DFT results

r2SCAN on HSE06 geometries predicts that a Co$_{i}$ center in alpha-aluminum(III) oxide (R-3c) (charge +2, spin 3/2, about Ci symmetry, nucleus: Al with 6 O at 1.81 to 2.08 Å, 2.84 Å from the atom with the most spin, mean of 2 alike) has a ²⁷Al nuclear quadrupole coupling constant (NQCC) of -2.56 MHz and a Voronoi spin population of the atom of 0.000 electrons.

PBEsol on HSE06 geometries gives Ti$_{Al}$-H$_{i}$ in wurtzite aluminium nitride (charge -2, spin 1, about Cs symmetry, nucleus: Al with 4 N at 1.80 to 1.91 Å, 3.15 Å from the atom with the most spin, mean of 2 alike) a ²⁷Al nuclear quadrupole coupling constant (NQCC) of -5.90 MHz and a Voronoi spin population of the atom of 0.014 electrons.